DFT results

According to HSE, LaPbO₂Cl (space group P2₁/m, #11) has a unit-cell parameter a of 6.996 Å, a lattice parameter b of 4.101 Å, a unit-cell edge length c of 8.359 Å, a theoretical density of 6.003 g/cc, an average nearest-neighbor distance of 2.466 Å and a ∠(a, c) of the conventional cell of 107.4 °.
At the PET-OMat-S (machine-learned potential) level, Ta₂Zr₂VN₅ (space group P6̄m2, #187) shows an elastic stiffness constant C44 of 142.3 GPa, a Voigt-Reuss-Hill Poisson ratio ν_VRH of 0.240, a polycrystalline longitudinal sound velocity of 7.146 km s⁻¹, a transverse sound velocity vt of the polycrystalline aggregate of 4.181 km s⁻¹ and a Debye temperature derived from elastic moduli of 620.2 K.
According to RPA@r2SCAN, Zn2SiO4 (space group Cmmm) has a heat of formation of -2.1 eV per atom. Measurements on Zn2SiO4 (R-3) find a formation enthalpy of -1636.7 kJ/mol (298 K).
At the r²SCAN level, Na₂TlInI₄ (space group P2/m, #10) shows a lowest zone-centre optic mode frequency (negative when imaginary) of 25.73 cm-1, a direction-averaged optical dielectric constant of 4.290 and a directionally averaged long-wavelength refractive index of 2.071.
At the GGA-PBEsol level, Zn₂GaAl₃O₈ (space group R3̄m, #166) ((0001) plane strained biaxially by +1.2%) shows a lowest zone-centre optic mode frequency (negative when imaginary) of 174.9 cm-1, an average κL at 300 K of 21.70 W/(m K), a phonon thermal conductivity perpendicular to the c-axis at 300 K of 21.12 W/(m K), a κL along the c axis at 300 K of 22.85 W/(m K) and an orientation-averaged phonon thermal conductivity at 300 K for isotopically pure material of 22.16 W/(m K).
According to HSE06+D3, HgPtCl₆ (space group C2/m, #12) (+3% uniaxial deformation along [001], cell otherwise fixed) has a theoretical energy gap of 2.6 eV.
At the r2SCAN+D3(BJ)-ATM level, Li2PdO3 (space group C2/m) shows a lowest zone-centre optic mode frequency (negative when imaginary) of 198.1 cm-1, a direction-averaged optical dielectric constant of 6.046 and a directionally averaged long-wavelength refractive index of 2.459.
At the HSE level, AgPt₂Cu (space group Pmmm, #47) (remark: without LO-TO splitting) shows a highest phonon wavenumber at q = 0 (without LO–TO splitting) of 196 cm-1.